First-principles data

methylated amorphous SiO2 (a model of SiOCH), with 2.8 Si-CH3 and 1.4 OH per nm², Si2Cl6 adsorbed on a full inhibitor layer of (dimethylamino)trimethylsilane (bound by SiMe3(NMe2) + H* → SiC3H9* + C2H7N; 0.7 per nm²), 1.45 nm² cell by rev-vdW-DF2//r2SCAN+rVV10 (remark: not checked against measurements; one patch of a glass that a learned potential made; the slab may have a lower form) → molecular E_ads, negative for exothermic adsorption -0.46 eV